crystal	experimental value	method	E_f [eV atom⁻¹]
4H-SiC	formation enthalpy = -0.345 eV/atom (4H)	PBE+D4	-0.3